Simulation summary

MoO2Cl2 adsorbed on a full inhibitor layer of ethanethiol (bound by EtSH + OH* → C2H5S* + H2O; 4.5 per nm²), less one molecule per cell, on amorphous Al2O3 with 7.2 OH per nm² (1.11 nm² cell) was studied in transition-state theory on optB88-vdW//r2SCAN+rVV10 (remark: not checked against measurements; one patch of a glass that a learned potential made; the slab has a lower form; with estimated vibrations), where its activation energy for molecular desorption from the Arrhenius equation at 400 °C equals 1.13 eV, its log10 of the rate constant for non-dissociative desorption in s⁻¹ at 250 °C equals 7.2, its log10 of the rate constant for non-dissociative desorption in s⁻¹ at 400 °C equals 9.7 and its log10 of the rate constant for non-dissociative desorption in s⁻¹ at 550 °C equals 11.2. Within transition-state theory on r2SCAN+rVV10, trichloro(propyl)silane adsorbed on clean Ru(0001) surface (1.01 nm² cell) is found to have an activation energy for molecular desorption from the Arrhenius equation at 250 °C of 1.04 eV, a log10 of the attempt frequency for molecular desorption in s⁻¹ at 250 °C of 17.7, a log10 of the rate constant for non-dissociative desorption in s⁻¹ at 150 °C of 5.3, a log10 of the rate constant for non-dissociative desorption in s⁻¹ at 250 °C of 7.7, a log10 of the rate constant for non-dissociative desorption in s⁻¹ at 350 °C of 9.3 and a log10 of the rate constant for non-dissociative desorption in s⁻¹ at 450 °C of 10.4. HfCl4 adsorbed on a full inhibitor layer of benzenethiol (bound by PhSH + NH2* → C6H5S* + NH3; 3.4 per nm²), less one molecule per cell, on a-Si₃N₄ surface bearing 4.3 NH₂ groups and 4.3 NH groups per nm² (1.16 nm² cell) was studied in transition-state theory on ωB97M-V//r2SCAN+rVV10 (remark: not checked against measurements; one patch of a glass that a learned potential made; the slab has a lower form; with estimated vibrations), where its activation energy for molecular desorption from the Arrhenius equation at 250 °C equals 1.48 eV, its log10 of the rate constant for non-dissociative desorption in s⁻¹ at 150 °C equals 1.0, its log10 of the rate constant for non-dissociative desorption in s⁻¹ at 250 °C equals 4.4 and its log10 of the rate constant for non-dissociative desorption in s⁻¹ at 350 °C equals 6.6. Within transition-state theory on optB88-vdW//r2SCAN+rVV10, tetrakis(dimethylamido)zirconium adsorbed on a full inhibitor layer of (dimethylamino)trimethylsilane (bound by SiMe3(NMe2) + H* → SiC3H9* + C2H7N; 2.8 per nm²), less one molecule per cell, on OH-terminated amorphous SiO₂ (4.1 OH nm⁻²) (1.45 nm² cell) (remark: not checked against measurements; one patch of a glass that a learned potential made; the slab has a lower form; with estimated vibrations) is found to have an activation energy for molecular desorption from the Arrhenius equation at 250 °C of 0.93 eV, a log10 of the rate constant for non-dissociative desorption in s⁻¹ at 150 °C of 7.9, a log10 of the rate constant for non-dissociative desorption in s⁻¹ at 250 °C of 10.0 and a log10 of the rate constant for non-dissociative desorption in s⁻¹ at 350 °C of 11.4. Within transition-state theory on optB88-vdW//r2SCAN+rVV10, (cyclopentadienyl)tris(dimethylamido)hafnium adsorbed on a full inhibitor layer of methanethiol (bound by MeSH + OH* → CH3S* + H2O; 3.3 per nm²) on OH-terminated amorphous HfO₂ (6.7 OH nm⁻²) (1.19 nm² cell) (remark: not checked against measurements; one patch of a glass that a learned potential made; with estimated vibrations) is found to have an activation energy for molecular desorption from the Arrhenius equation at 250 °C of 1.15 eV, a log10 of the rate constant for non-dissociative desorption in s⁻¹ at 150 °C of 5.4, a log10 of the rate constant for non-dissociative desorption in s⁻¹ at 250 °C of 8.1 and a log10 of the rate constant for non-dissociative desorption in s⁻¹ at 350 °C of 9.8. Within transition-state theory on optB88-vdW//r2SCAN+rVV10, (1-ethyl-1,4-cyclohexadiene)(ethylbenzene)ruthenium adsorbed on bare Mo(110) (1.12 nm² cell) (remark: not checked against measurements; crowded by its periodic images; the adsorbed molecule has a nearly broken bond) is found to have an activation energy for molecular desorption from the Arrhenius equation at 250 °C of 4.16 eV, a log10 of the rate constant for non-dissociative desorption in s⁻¹ at 150 °C of -31.1, a log10 of the rate constant for non-dissociative desorption in s⁻¹ at 250 °C of -21.6, a log10 of the rate constant for non-dissociative desorption in s⁻¹ at 350 °C of -15.2 and a log10 of the rate constant for non-dissociative desorption in s⁻¹ at 450 °C of -10.6. Dichlorobis(cyclopentadienyl)hafnium adsorbed on a full inhibitor layer of acetylacetone (enol) (bound by Hacac → C5H7O2* + ½ H2; 2.7 per nm²), less one molecule per cell, on clean Cu(111) surface (1.48 nm² cell) was studied in transition-state theory on r2SCAN+rVV10 (remark: not checked against measurements; the inhibitors move aside, over an unknown barrier; with estimated vibrations), where its activation energy for molecular desorption from the Arrhenius equation at 250 °C equals 0.92 eV, its log10 of the attempt frequency for molecular desorption in s⁻¹ at 250 °C equals 17.6, its log10 of the rate constant for non-dissociative desorption in s⁻¹ at 150 °C equals 6.6, its log10 of the rate constant for non-dissociative desorption in s⁻¹ at 250 °C equals 8.8 and its log10 of the rate constant for non-dissociative desorption in s⁻¹ at 350 °C equals 10.2. Tetrakis(tert-butoxo)hafnium adsorbed on a full inhibitor layer of (dimethylamino)trimethylsilane (bound by SiMe3(NMe2) → SiC5H14N* + ½ H2; 2.0 per nm²), less one molecule per cell, on clean W(110) surface (1.48 nm² cell) was studied in transition-state theory on r2SCAN+rVV10 (remark: not checked against measurements; with estimated vibrations), where its activation energy for molecular desorption from the Arrhenius equation at 250 °C equals 1.21 eV, its log10 of the attempt frequency for molecular desorption in s⁻¹ at 250 °C equals 20.8, its log10 of the rate constant for non-dissociative desorption in s⁻¹ at 150 °C equals 6.3, its log10 of the rate constant for non-dissociative desorption in s⁻¹ at 250 °C equals 9.1 and its log10 of the rate constant for non-dissociative desorption in s⁻¹ at 350 °C equals 11.0. Tetrakis(dimethylamido)zirconium adsorbed on clean Co(0001) surface (0.84 nm² cell) was studied in transition-state theory on optB88-vdW//r2SCAN+rVV10 (remark: not checked against measurements; crowded by its periodic images), where its activation energy for molecular desorption from the Arrhenius equation at 250 °C equals 2.51 eV, its log10 of the rate constant for non-dissociative desorption in s⁻¹ at 150 °C equals -6.9, its log10 of the rate constant for non-dissociative desorption in s⁻¹ at 250 °C equals -1.2, its log10 of the rate constant for non-dissociative desorption in s⁻¹ at 350 °C equals 2.7 and its log10 of the rate constant for non-dissociative desorption in s⁻¹ at 450 °C equals 5.4. Within transition-state theory on HSE06-D3(BJ)//r2SCAN+rVV10, MoOCl4 adsorbed on OH-terminated a-MoO₃ (4.1 OH/nm²) as a model for molybdenum native oxide (1.46 nm² cell) (remark: not checked against measurements; one patch of a glass that a learned potential made) is found to have an activation energy for molecular desorption from the Arrhenius equation at 250 °C of 0.87 eV, a log10 of the rate constant for non-dissociative desorption in s⁻¹ at 150 °C of 6.7, a log10 of the rate constant for non-dissociative desorption in s⁻¹ at 250 °C of 8.7, a log10 of the rate constant for non-dissociative desorption in s⁻¹ at 350 °C of 10.0 and a log10 of the rate constant for non-dissociative desorption in s⁻¹ at 450 °C of 10.9. Within transition-state theory on r2SCAN+rVV10, bis(cyclopentadienyl)dihydridomolybdenum adsorbed on Cu₂O(100) surface bearing 5.6 bridging OH groups per nm², representing the native oxide of copper (1.43 nm² cell) (remark: not checked against measurements) is found to have an activation energy for molecular desorption from the Arrhenius equation at 250 °C of 0.96 eV, a log10 of the attempt frequency for molecular desorption in s⁻¹ at 250 °C of 17.1, a log10 of the rate constant for non-dissociative desorption in s⁻¹ at 150 °C of 5.6, a log10 of the rate constant for non-dissociative desorption in s⁻¹ at 250 °C of 7.9, a log10 of the rate constant for non-dissociative desorption in s⁻¹ at 350 °C of 9.3 and a log10 of the rate constant for non-dissociative desorption in s⁻¹ at 450 °C of 10.4. Within transition-state theory on optB88-vdW//r2SCAN+rVV10, bis(cyclopentadienyl)ruthenium adsorbed on a full inhibitor layer of pyridine (bound by pyridine → C5H4N* + ½ H2; 4.5 per nm²), less one molecule per cell, on pristine TiN(100) (1.78 nm² cell) (remark: not checked against measurements; with estimated vibrations) is found to have an activation energy for molecular desorption from the Arrhenius equation at 250 °C of 0.61 eV, a log10 of the rate constant for non-dissociative desorption in s⁻¹ at 150 °C of 9.0, a log10 of the rate constant for non-dissociative desorption in s⁻¹ at 250 °C of 10.4 and a log10 of the rate constant for non-dissociative desorption in s⁻¹ at 350 °C of 11.4.